Calculated properties

wurtzite GaN, lithium replacing gallium next to manganese replacing gallium, charge 0, spin 1, about Cs symmetry, nucleus: Mn with 4 N at 1.71 to 1.84 Å, part of the defect and with the most spin by PBEsol on HSE06 geometries (remark: not checked against measurements; the sign means little, as η is near 1) => ⁵⁵Mn quadrupole coupling constant CQ 14.1 MHz